DFT results

Formula & Symmetry & Theory & Optical refractive index & Birefringence magnitude \\
\hline
Mo2HfO8 & #164 & r2SCAN, of the electrons alone, at long wavelengths & 1.878 & 0.119 \\